First-principles data

1. AlH3F(ads) → AlH2F(ads) + H(ads) on Al-terminated γ-TiAl(110): rev-vdW-DF2 (remark: this method missed its lab check; a bond is so stretched that an adsorbate may be little more than its pieces) activation energy (Ea) relative to the adsorbed reactant state 0.24 eV